Calculated properties

## Si(100)-(2×1), with one H on each dimer atom, etch step (*Si)SiF3 + HF(g) → *SiH + SiF4(g) (HF breaking the last Si-Si back bond; once the site has reacted with 2 HF), 1.18 nm² cell
rev-vdW-DF2//r2SCAN+rVV10 results
remark: r2SCAN+rVV10 missed its lab check on barriers
Ea from the adsorbed state: 1.45 eV
transition-state energy vs. reactants at infinite separation: 1.24 eV
activation energy of the reverse reaction, measured from the adsorbed products: 2.85 eV
effective activation energy Ea,eff (largest uphill climb from any state to a later one, desorption included): 1.45 eV

## α-cristobalite SiO2(101) with 4.9 single silanols per nm², reaction O-H* + MoOCl4 → O-MoOCl3* + HCl, 1.63 nm² cell
ωB97M-V//r2SCAN+rVV10 results
remark: r2SCAN+rVV10 missed its lab check on barriers; a lower path may exist
activation barrier relative to the adsorbed state: 0.92 eV
ETS − E(separated reactants): -0.05 eV